{"formula": "hexagonal Mn3Cu4Ge2", "sg": "P-62m", "xc": "PBEsol", "a [Å]": 6.906, "unit-cell parameter c [Å]": 2.709}
{"formula": "NiZnAs", "sg": "F-43m", "xc": "r²SCAN", "a [Å]": 5.613}